First-principles data

When the reaction H2(g) + Cl* → H* + HCl(g) (exchange with a surface group; the two bonds swap partners) at a surface Si atom on chlorine-passivated silicon (111) surface (surface supercell of 1.15 nm²) is calculated with r2SCAN+rVV10 (remark: not checked against measurements; a higher saddle may lie on the way), the activation barrier (from the adsorbed state) is 2.25 eV, the transition-state energy (relative to the separated reactants) is 2.22 eV and the reverse barrier (from the adsorbed products) is 1.64 eV.